{"formula": "magnesium cobalt manganese sulfide (Mg₂Co₃MnS₈)", "sg": "R3̄m, #166", "xc": "DFT (r2SCAN)", "cobalt 3d density of states at the Fermi energy per eV per cobalt atom": 0.25, "manganese 3d density of states at the Fermi energy per eV per manganese atom": 0.67, "sulfur 3p density of states at the Fermi energy per eV per sulfur atom": 0.18}
{"formula": "rubidium calcium uranium telluride (Rb₂CaUTe₄)", "sg": "P2/m, #10", "xc": "hybrid DFT (HSE06)", "calculated smallest direct gap [eV]": 1.81}